{"compound": "HoPt2Si", "space_group": "Pnma", "method": "PBE", "remark": "4f moments left out", "magnetic moment per atom [μB per atom]": 0.00}
{"compound": "BaOs2O6", "space_group": "Amm2", "method": "r²SCAN", "magnetic moment per atom [μB per atom]": 0.00}
{"compound": "Ra11VO13", "space_group": "Pm", "method": "r2SCAN+U", "magnetic moment per atom [μB per atom]": 0.00}
{"compound": "L12 LaPb3", "space_group": "Pm-3m", "method": "BEEF-vdW", "magnetic moment per atom [μB per atom]": 0.00}
{"compound": "NaBe4P3", "space_group": "P-3m1", "method": "r²SCAN", "magnetic moment per atom [μB per atom]": 0.00}
{"compound": "Tl2Se (thallium(I) selenide)", "space_group": "P-3m1", "method": "vdW-DF-cx", "magnetic moment per atom [μB per atom]": 0.00}
{"compound": "K3VO4", "space_group": "P213", "method": "r²SCAN", "magnetic moment per atom [μB per atom]": 0.00}
{"compound": "Na2CuInBr6", "space_group": "R3", "method": "r2SCAN+rVV10", "magnetic moment per atom [μB per atom]": 0.00}